[HSE06 on r2SCAN geometries] low-density amorphous InGaZnO4 (4.75 g/cm³), O atom (bonded to 3 In and 1 Zn; to 2 In and 1 Zn without the defect; 3.09 Å from the defect) at interstitial H (charge -1; as H on metal; nearest metals In at 1.8 Å, Ga at 2.8 Å, In at 3.1 Å, In at 3.1 Å and Zn at 3.2 Å) (remark: such values missed their lab check; a learned potential made the glass; usually not the lowest form at this charge): ¹⁷O quadrupolar coupling constant C_Q = 2.52 MHz